First-principles data

1. ordered K0.5Na0.5CdSb(11-20) surface [P-3m1], 9.6-Å-thick slab: HSE calculated electronic band gap 1.15 eV
2. GaTi4C2Se [P-6m2], vanadium incorporated on the Ti sublattice (site 2 of 2), 1 out of 16: HSE electronic DOS in a window of about ±0.4 eV centered on the Fermi energy 0.234 states/eV per atom
3. BaH2Sn2O4 [P21/m]: GGA-PBEsol calculated widest band gap in the vicinity of the Fermi level 1.917 eV, calculated E_LUMO − E_HOMO 1.917 eV
4. Mo3Zn [Pm-3n], Al substituting for Zn, 1 in 8: r²SCAN electronic DOS in a window of about ±0.4 eV centered on the Fermi energy 0.626 states/eV per atom
5. ordered CdS0.25Se0.5Te0.25 [Amm2]: PET-OMAD-S (machine-learned potential) bulk modulus 49 GPa
6. SnRhZrLi(110) surface [F-43m], 9.0-Å-thick slab: HISS+SOC VBM depth below vacuum 3.24 eV
7. TaTi3Ge2Si6 [C222]: BEEF-vdW electronic DOS in a window of about ±0.4 eV centered on the Fermi energy 0.296 states/eV per atom
8. Al2In4P3As3 [P3m1], Fe incorporated on the Al sublattice (Fe_Al) (site 1 of 2), 1 out of 8: r²SCAN total spin moment per cell 5 Bohr magnetons, largest on-site spin moment 3.690 Bohr magnetons
9. Pd3MgP [P21/m]: GGA-PBEsol electronic DOS in a window of about ±0.2 eV centered on the Fermi energy 0.419 states/eV per atom, polycrystalline shear modulus in the Voigt-Reuss-Hill approximation 33.29 GPa, modulus of elasticity (Hill average) 91.92 GPa, isotropic Poisson ratio (VRH) 0.381, v_L (polycrystal) 4.616 km/s, transverse wave speed c_T in a polycrystalline solid 2.027 km/s
10. Ir4NbLa2Ge3 [P-4m2], neutral vacant La site (Va_La), 30-atom supercell, elemental reference states: PET-OMat-S (machine-learned potential) defect formation enthalpy ΔH_f 4.04 eV
11. rock-salt ScN, Ca incorporated on the Sc sublattice (Ca_Sc), 1 out of 27: r²SCAN substitutional energy 3.68 eV
12. PtRh7 [Fm-3m], Co incorporated on the Pt sublattice (Co_Pt), 1 out of 4: HSEsol electronic DOS in a window of about ±0.4 eV centered on the Fermi energy 0.874 states/eV per atom, near-E_F spin polarization -0.75 %, largest on-site spin moment 2.397 Bohr magnetons
13. ordered Mg0.25Cd0.75S0.25Te0.75 [R3m]: DD-r²SCANH calculated widest band gap in the vicinity of the Fermi level 1.737 eV, calculated E_LUMO − E_HOMO 1.737 eV
14. In3Se(10-10) surface [R-3m], 6.8-Å-thick slab: GGA-PBEsol electronic DOS in a window of about ±0.2 eV centered on the Fermi energy 0.402 states/eV per atom
15. NiF3(11-20) surface [R-3], 12.0-Å-thick slab: r²SCAN workfunction 8.67 eV
16. Sc2GeTe [R-3m], neutral Sc on the Ge site (Sc_Ge), 28-atom supercell, elemental reference states: HSE (remark: doubtful: it includes the strain energy of another functional's geometry) defect formation enthalpy ΔH_f 4.61 eV